Substitutional Au on the Cd site in zincblende cadmium telluride (charge -1, atom: Cd with 4 Te at 2.80 to 2.86 Å, 4.6 Å from the defect) was studied in r2SCAN, where its Cd Bader charge q (ground state) equals 0.59 e and its defect-induced change in the Bader charge on cadmium equals -0.01 e.